| Compound | Space group | Functional | Number of electrons in occupied 4p states per Ga atom | Gallium 4p band centre (filled states only, Fermi level at zero) [eV] |
|---|---|---|---|---|
| NbPt9Ga2 | P4/mmm | r²SCAN | 2.1 | -5.01 |